{"compound": "Hf2Zr2NbS10", "space_group": "P3m1", "system": "neutral Hf vacancy (site 1 of 2), 45-atom cell, from the pure elements", "method": "r2SCAN+D3(BJ)", "energy of formation [eV]": 8.0}
{"compound": "Ni2GaGeO6", "space_group": "R3", "system": "In-for-Ga substitution, on 1 of 4 sublattice sites", "method": "BEEF-vdW", "average DOS within approximately ±0.4 eV of the Fermi level [states/eV per atom]": 0.231, "spin polarization near E_F [%]": 89.85, "total spin moment m_s of the cell [μB]": 12, "maximum local spin moment [μB]": 1.317}
{"compound": "Al5P4Sb", "space_group": "I-4", "system": "(100) surface, 8.8 Å film", "method": "BLYP+D3", "VBM depth below vacuum [eV]": 4.3}
{"compound": "Sc2RuNi", "space_group": "Fm-3m", "method": "PBEsol", "mean atomic volume [A^3/atom]": 16}
{"compound": "HgZnC4N4S4", "space_group": "P1", "method": "DD-RSH-CAM", "computed widest DOS gap near the Fermi level E_F [eV]": 5.079, "computed HOMO-LUMO gap [eV]": 5.079}
{"compound": "Ti4Co5Ir3", "space_group": "Pm", "method": "PBEsol", "average DOS within approximately ±0.4 eV of the Fermi level [states/eV per atom]": 0.952}
{"compound": "ScPd4As2", "space_group": "P42/mnm", "system": "Pb-for-As substitution, on 1 of 8 sublattice sites", "method": "HSE06", "average DOS within approximately ±0.4 eV of the Fermi level [states/eV per atom]": 0.418}
{"compound": "Hf2Ta2Se2TeS5", "space_group": "Cm", "method": "HSE06", "computed band gap [eV]": 0.0}
{"compound": "BaNiSi2", "space_group": "P21/m", "method": "PBEsol", "average DOS within approximately ±0.4 eV of the Fermi level [states/eV per atom]": 0.608}
{"compound": "Sn2TiO4", "space_group": "P42/mbc", "system": "Ta substituting for Ti, 1 in 4", "method": "r2SCAN", "remark": "doubtful", "total spin moment m_s of the cell [μB]": 1}
{"compound": "ZnAlNO", "space_group": "Pca21", "system": "(100)-oriented surface, film thickness 11.0 Å", "method": "LDA", "electron affinity [eV]": 4.1}
{"compound": "YRhAl4Ge2", "space_group": "R-3m", "method": "r2SCAN", "cell parameter a [Å]": 4.094, "c-axis lattice parameter [Å]": 31.62}
{"compound": "lanthanum dibromide (LaBr2)", "system": "S-for-Br substitution in a sheet, on 1 of 24 sublattice sites", "method": "r2SCAN", "remark": "doubtful: the cells may differ in a second way, such as a distortion that only some of them made, so their differences needn't come from the stated change", "E_vac − E_F [eV]": 4.0}
{"compound": "PbF3", "space_group": "Fm-3m", "system": "(001)-oriented surface, film thickness 18.0 Å", "method": "HSE06", "computed band gap [eV]": 3.6}
{"compound": "KCuSe", "space_group": "P63/mmc", "system": "(11-20)-oriented surface, film thickness 8.2 Å", "method": "HSE06", "computed direct band gap [eV]": 2.415}
{"compound": "Ta3NbMn2", "space_group": "P4/mmm", "method": "r2SCAN", "average DOS within approximately ±0.2 eV of the Fermi level [states/eV per atom]": 0.494}
{"compound": "delafossite YCuO2", "space_group": "R-3m", "system": "Rh-for-Cu substitution, x_Rh = 14.3%", "method": "PBEsol", "remark": "doubtful", "computed widest DOS gap near the Fermi level E_F [eV]": 1.693, "experiment": "undoped YCuO2 (phase not stated): optical gap = 3.5 eV"}
{"compound": "MgZn5STe4Se", "space_group": "Pm", "method": "HSE06", "computed band gap [eV]": 1.9}
{"compound": "Ag3SbF12", "space_group": "P-1", "system": "neutral F monovacancy (site 1 of 6), 32 atoms per supercell", "method": "r2SCAN+D3(BJ)", "total spin moment m_s of the cell [μB]": 1, "maximum local spin moment [μB]": 0.498}
{"compound": "Mo20B11C", "space_group": "C222", "method": "OFR2", "average DOS within approximately ±0.4 eV of the Fermi level [states/eV per atom]": 0.533}
{"compound": "Ti4AuC2As", "space_group": "P-6m2", "system": "(11-20)-oriented surface, film thickness 7.7 Å", "method": "PBEsol", "average DOS within approximately ±0.2 eV of the Fermi level [states/eV per atom]": 0.644}
{"compound": "Cu3Nb2O8", "space_group": "P-1", "system": "Ti-for-Nb substitution, on 1 of 4 sublattice sites", "method": "r2SCAN+D3(BJ)", "remark": "not the ground state", "total spin moment m_s of the cell [μB]": 5, "maximum local spin moment [μB]": 0.672}
{"compound": "MgCd5Te6", "space_group": "P2", "system": "neutral Mg self-interstitial, 24-atom host supercell, chemical potentials taken from the elemental phases", "method": "MACE-MPA-0 (machine-learned potential)", "energy of formation [eV]": 1.1}
{"compound": "ZrTaCo3Ni", "space_group": "R3m", "method": "WC", "remark": "doubtful: it includes the strain energy of another functional's geometry", "mixing enthalpy with respect to F-43m ZrTaCo4 and F-43m ZrTaNi4 [meV atom⁻¹]": 2.430}
{"compound": "Y2ScZn", "space_group": "P4mm", "system": "(110)-oriented surface, film thickness 9.7 Å", "method": "PBEsol", "average DOS within approximately ±0.2 eV of the Fermi level [states/eV per atom]": 1.480}
{"compound": "molybdenum difluoride dioxide (MoO2F2)", "space_group": "Cmcm", "method": "HSE06", "computed band gap [eV]": 4.3}
{"compound": "Hf2Pt3Pd", "system": "(110) film, about 7 Å thick, with Rh for the outermost Pd", "method": "HSE06", "E_vac − E_F [eV]": 4.6}
{"compound": "KHg2AlS4", "space_group": "I222", "system": "neutral Hg on the Al site, 32 atoms per supercell", "method": "PBEsol", "remark": "doubtful: the moment doesn't fit the electron count, so bands are partly filled on this k-mesh", "total spin moment m_s of the cell [μB]": 0.580, "maximum local spin moment [μB]": 0.075}
{"compound": "Ba2Ag3Se2S2", "space_group": "I4/mmm", "system": "(100) surface, 4.8 Å film", "method": "HSE06", "remark": "doubtful", "E_vac − E_F [eV]": 4.0}
{"compound": "CaYNi2As2", "space_group": "P-3m1", "system": "Na-for-Ca substitution, on 1 of 4 sublattice sites", "method": "PBEsol+DMFT", "largest long-lived d-shell local moment in the paramagnetic state [μB]": 0.089, "largest instantaneous d-shell magnetic moment [μB]": 0.959}
{"compound": "TiVNi2Si4", "space_group": "I4/mmm", "method": "r2SCAN", "mean atomic volume [A^3/atom]": 12}
{"compound": "Rb2CuTaS4", "space_group": "Fddd", "system": "neutral Rb monovacancy, 32 atoms per supercell", "method": "BEEF-vdW", "total spin moment m_s of the cell [μB]": 1.002, "maximum local spin moment [μB]": 0.104}